DFT results

1. PF_ads → F_ads + P_ads on Mo/Si-terminated tetragonal MoSi2(110): harmonic transition-state theory on optB88-vdW//rev-vdW-DF2 (remark: the same calculation in rev-vdW-DF2 missed its lab check on barriers; the saddle is mainly another motion than the bond's breaking) log10 of the forward rate coefficient in s⁻¹ at 200 °C 10.8, log10 of the forward rate coefficient in s⁻¹ at 300 °C 11.1, log10 of the forward rate coefficient in s⁻¹ at 400 °C 11.3, common logarithm of the rate constant of the back reaction in s⁻¹ per site, at 300 °C and unit coverages -1.1
2. reaction Hf(MeCp)(NH2)* → Hf(NH2)* + (MeCp)* on Hf/N-terminated HfN(100): harmonic transition-state theory on r2SCAN+rVV10//rev-vdW-DF2 (remark: the same calculation in rev-vdW-DF2 missed its lab check on barriers) log10 of the forward rate coefficient in s⁻¹ at 200 °C -6.7, log10 of the forward rate coefficient in s⁻¹ at 300 °C -3.3, log10 of the forward rate coefficient in s⁻¹ at 400 °C -0.8, common logarithm of the rate constant of the back reaction in s⁻¹ per site, at 300 °C and unit coverages 7.3
3. decomposition of surface-bound HCOOH to surface-bound CHOH and O on Ir(111) with 2.9 coadsorbed CH2CHCH2 per nm², cell cross-section 1.03 nm^2: harmonic transition-state theory on RPBE//rev-vdW-DF2 (remark: the reactant is unbound in this method, so this means little) log10 of the forward rate coefficient in s⁻¹ at 200 °C -2.0, log10 of the forward rate coefficient in s⁻¹ at 300 °C 0.4, log10 of the forward rate coefficient in s⁻¹ at 400 °C 2.1
4. reaction Hdmap* → dmap* + H* on Al-terminated NiAl(100), Hdmap: 1-dimethylamino-2-propanol, dmap: 1-dimethylamino-2-propoxide: harmonic transition-state theory on r2SCAN+rVV10//rev-vdW-DF2 (remark: the same calculation in rev-vdW-DF2 missed its lab check on barriers) log10 of the forward rate coefficient in s⁻¹ at 200 °C 12.5, log10 of the forward rate coefficient in s⁻¹ at 300 °C 12.6, log10 of the forward rate coefficient in s⁻¹ at 400 °C 12.6, common logarithm of the rate constant of the back reaction in s⁻¹ per site, at 300 °C and unit coverages -2.8, log10 of the reactive uptake coefficient per gas-surface collision at T = 300 °C 0.0
5. the reaction Co(CH2CCH2)(CO)3* → Co(CH2CCH2)(CO)2* + CO* on Co(0001): harmonic transition-state theory on optB88-vdW//rev-vdW-DF2 (remark: the same calculation in rev-vdW-DF2 missed its lab check on barriers; a ligand is bound by another atom than usual) log10 of the forward rate coefficient in s⁻¹ at 200 °C 11.9, log10 of the forward rate coefficient in s⁻¹ at 300 °C 12.1, log10 of the forward rate coefficient in s⁻¹ at 400 °C 12.3
6. reaction Cu(P(CH3)3)(acac)* → Cu(acac)* + P(CH3)3* on Al-terminated θ-CuAl2(001) precovered with 5.5 C2H5 per nm², 1.83 nm² cell, acac: acetylacetonate: harmonic transition-state theory on r2SCAN+rVV10//rev-vdW-DF2 (remark: the same calculation in rev-vdW-DF2 missed its lab check on clean surfaces' barriers; the surface itself rearranges; an adsorbed state may be short-lived; it may split as it lands; the layer rearranges into a higher form than its reference, and a lower one may exist; a lower path, on which other bonds change too, may exist; may be too fast, as any rise to the separated fragments isn't counted) log10 of the forward rate coefficient in s⁻¹ at 200 °C 7.7, log10 of the forward rate coefficient in s⁻¹ at 300 °C 7.9, log10 of the forward rate coefficient in s⁻¹ at 400 °C 8.1
7. reaction Ru(dmpd)2* + H* → Ru(dmpd)* + Hdmpd* on Ru(0001), Hdmpd: 2,4-dimethyl-1,3-pentadiene, dmpd: 2,4-dimethylpentadienyl: harmonic transition-state theory on rev-vdW-DF2 (remark: this method missed its lab check on barriers; the path may rise further; the barrier may be far too high, as the path may not begin at the reactant's lowest pose; only an estimate, as no saddle converged) log₁₀(k1/s⁻¹), forward step, per site with θ = 1 for each adsorbed reactant, T = 200 °C 6.2, log₁₀(k1/s⁻¹), forward step, per site with θ = 1 for each adsorbed reactant, T = 300 °C 7.2, log₁₀(k1/s⁻¹), forward step, per site with θ = 1 for each adsorbed reactant, T = 400 °C 7.9, common logarithm of the rate constant of the back reaction in s⁻¹ per site, at 300 °C and unit coverages -13.9
8. Si3H8* → SiH3SiH2* + SiH3* reaction on Si-precovered (12.6 Si/nm²), Si-terminated RhSi(011) of MnP type with axes b < a < c, cell cross-section 1.58 nm^2: harmonic transition-state theory on rev-vdW-DF2 (remark: this method missed its lab check on clean surfaces' barriers; the search may have missed a lower arrangement of the layer) log10 of the forward rate coefficient in s⁻¹ at 200 °C 4.8, log10 of the forward rate coefficient in s⁻¹ at 300 °C 6.0, log10 of the forward rate coefficient in s⁻¹ at 400 °C 6.9, common logarithm of the rate constant of the back reaction in s⁻¹ per site, at 300 °C and unit coverages -2.6, log10 of the reactive uptake coefficient per gas-surface collision at T = 300 °C -5.6
9. reaction Ti(N(CH3)2)4* → Ti(N(CH3)2)3* + N(CH3)2* on Si/Ti-terminated C54-TiSi2(131) (axes a < b < c): harmonic transition-state theory on rev-vdW-DF2 (remark: this method missed its lab check on barriers; no saddle, as the path falls straight to the products) log10 of the forward rate coefficient in s⁻¹ at 200 °C 12.7, log10 of the forward rate coefficient in s⁻¹ at 300 °C 12.9, log10 of the forward rate coefficient in s⁻¹ at 400 °C 13.1, common logarithm of the rate constant of the back reaction in s⁻¹ per site, at 300 °C and unit coverages -4.5, log10 of the reactive uptake coefficient per gas-surface collision at T = 300 °C 0.0
10. reaction HF* → F* + H* on Si-terminated PtSi(011) (axes b < a < c) precovered with 5.7 F per nm², cell cross-section 1.58 nm^2: harmonic transition-state theory on rev-vdW-DF2 (remark: this method missed its lab check on clean surfaces' barriers; the surface itself rearranges; the layer rearranges into a lower form than its reference; counts from the reactant's rearranged layer; the top may be too high, as its layer is in a higher form than the reactant's) log10 of the forward rate coefficient in s⁻¹ at 200 °C 1.0, log10 of the forward rate coefficient in s⁻¹ at 300 °C 2.9, log10 of the forward rate coefficient in s⁻¹ at 400 °C 4.2
11. reaction MoCp(CO)2(NO)* → Mo(cyclo[CCHCHCHCH])(CO)2(NO)* + H* on Mo(321) precovered with 10.8 NH per nm², cell cross-section 1.67 nm^2: harmonic transition-state theory on optB88-vdW//rev-vdW-DF2 (remark: the same calculation in rev-vdW-DF2 missed its lab check on clean surfaces' barriers; the surface itself rearranges; an adsorbed state may be short-lived; it may split as it lands; the barrier may be far too high, as the path may not begin at the reactant's lowest pose; may be too fast, as any rise to the separated fragments isn't counted) log10 of the forward rate coefficient in s⁻¹ at 200 °C -1.1, log10 of the forward rate coefficient in s⁻¹ at 300 °C 1.3, log10 of the forward rate coefficient in s⁻¹ at 400 °C 3.1
12. reaction AlCpI* → Al(Cp)* + I* on Al/Rh-terminated RhAl(110): harmonic transition-state theory on optB88-vdW//rev-vdW-DF2 (remark: the same calculation in rev-vdW-DF2 missed its lab check on barriers; an adsorbate's ring lies on the surface, and has nearly left its metal; the barrier may be far too high, as the path may not begin at the reactant's lowest pose) log10 of the forward rate coefficient in s⁻¹ at 200 °C 10.7, log10 of the forward rate coefficient in s⁻¹ at 300 °C 11.3, log10 of the forward rate coefficient in s⁻¹ at 400 °C 11.7